DFT results

trigonal Ti<sub>4</sub>Be<sub>2</sub>C<sub>5</sub> [P-3m1] was studied in r²SCAN, where its formation energy equals -0.79 eV per atom.
Within r²SCAN, monoclinic Ni<sub>2</sub>PdSn<sub>4</sub> [C2/m] is found to have a formation energy of -0.26 eV per atom.
Within r²SCAN, orthorhombic La<sub>3</sub>RhO<sub>7</sub> [Cmcm] is found to have a formation energy of -2.82 eV per atom.
Within r²SCAN+U, monoclinic ordered CaLaTa<sub>0.5</sub>Nb<sub>0.5</sub>VO<sub>6</sub> [Pc] is found to have a formation energy of -3.29 eV per atom.